Computed values

With DFT-LDA, we obtain for a two-dimensional (2D) nanosheet of InS (R3m) (layer count 4) an energy of cleavage of 0.26 J/m².
With PBE+D3(BJ), we obtain for a two-dimensional (2D) nanosheet of MoS6W2 (Cm) (1 ML) an energy of cleavage of 0.54 J/m².